Simulation summary

compound  space group  theory  K0 [GPa]
Cu2Pd6V  C2/m, monoclinic  SevenNet-l3i5 (machine-learned potential)  160
Zn4Au3Rh2  P-3m1, trigonal  DFT-PBEsol  170